Within DFT-r2SCAN, monoclinic TaIr2NiSi4 in Pm (remark: doubtful: it includes the strain energy of another functional's geometry) is found to have a formation energy from the elements of -0.30 eV atom⁻¹.

Within HSE03, orthorhombic Na3FeO4 in Pmn21 is found to have a net spin moment of 0.38 μB/atom.